DFT results

formula, symmetry, functional, result
Ho2Cr2O7, I41/a, r2SCAN+U, modulus of elasticity in shear 102 GPa; E-modulus 264 GPa
Cu2IrO5, P1, r²SCAN, ρ_calc 8.08 g cm⁻³; E_hull (compound itself excluded from the hull) 35 meV per atom; cohesive energy per atom 4.37 eV per atom; density of states at the Fermi energy 0.34 per eV per atom